Computed values

* gaseous Mo(OOH)I3: ωB97M-V//ωB97X-D3(BJ) (remark: the singlet is spin-contaminated, so the true gap may be twice this) E(singlet) − E(triplet) 33.4 kJ mol⁻¹
* gaseous PtF5I: PW6B95-D3(BJ)//ωB97X-D3(BJ) (remark: the singlet is spin-contaminated, so the true gap may be twice this; strong spin-orbit coupling is left out) E(singlet) − E(triplet) 1.6 kJ mol⁻¹
* gaseous Pt(CH3O)F5: PW6B95-D3(BJ)//ωB97X-D3(BJ) (remark: the singlet is spin-contaminated, so the true gap may be twice this; a species has a lower, rearranged form; strong spin-orbit coupling is left out) E(singlet) − E(triplet) 4.2 kJ mol⁻¹
* gaseous Re(CH3O)Cl4: r2SCAN-D4//ωB97X-D3(BJ) (remark: the singlet is spin-contaminated, so the true gap may be twice this; strong spin-orbit coupling is left out) E(singlet) − E(triplet) 33.3 kJ mol⁻¹